Computed values

## bilayer of α-In2Se3-type In2Te3 (fourfold side down) midway between AbBcA BcCaB and AbBcA CaAbC stacking, anion positions in capital letters, lowest atomic plane first
HSE06-D3(BJ) on r2SCAN+rVV10 geometries results
remark: not checked against measurements; a layer's own planes slip at some shifts, so it may keep its form only by symmetry; sensitive to the layer spacing, which this method didn't relax
E − E(AbBcA BcCaB): 56.70 meV per unit cell